Simulation summary

Compound, System, Functional, Remark, ¹⁷O quadrupole coupling constant (C_Q) [MHz], ηQ
InGaZnO4 with an amorphous structure, "O atom (of a hydroxyl; neighbours Zn at 1.99 Å (which has 4 O), Zn at 2.04 Å (6 O), In at 2.15 Å (6 O); H at 1.007 Å; 1.01 Å from the defect) at interstitial H (charge +1; as a hydroxyl; nearest metals Zn at 2.3 Å, Zn at 2.3 Å, Zn at 2.6 Å, Zn at 2.6 Å and In at 2.8 Å)", HSE06 on r²SCAN geometries, such values missed their lab check; a learned potential made the glass, -4.35, 0.29